{"formula": "B2 ScCu", "sg": "Pm-3m", "case": "(110) surface", "xc": "the study of a molecule's splitting in DFT (RPBE, on a path from the gas that only a learned potential relaxed)", "remark": "on (110)", "dissociative adsorption barrier of gas-phase O2 (RPBE) [eV]": 0.00}
{"formula": "famatinite-type Cu3AsSe4 (102)", "xc": "RPBE", "remark": "on (102), next to As and Se", "dissociative adsorption barrier of gas-phase O2 (RPBE) [eV]": 1.07, "RPBE dissociative adsorption energy of O2 (adjacent fragments) [eV]": -1.21}
{"formula": "half-Heusler BiCuMg (110)", "xc": "the study of a molecule's splitting in DFT (RPBE, on a path from the gas that only a learned potential relaxed)", "remark": "on (110)", "dissociative adsorption barrier of gas-phase O2 (RPBE) [eV]": 0.00}
{"formula": "Pd3Mn2 (001)", "sg": "No. 139", "xc": "RPBE", "remark": "on (001), next to Pd", "dissociative adsorption barrier of gas-phase O2 (RPBE) [eV]": 0.49, "dissociation barrier of adsorbed O2 (RPBE) [eV]": 0.616, "DFT-RPBE transition state energy for dissociative chemisorption of O2 [eV]": 0.49, "RPBE dissociative adsorption energy of O2 (adjacent fragments) [eV]": 0.15}